When C16H11BrN2O3 (P-1) is calculated with r²SCAN with spin–orbit coupling, the r2SCAN gap with the coupling is 2.03 eV.
We ran r²SCAN with spin–orbit coupling on K<sub>2</sub>GeO<sub>2</sub> (P-1) and found that its r2SCAN gap with the coupling is 2.13 eV.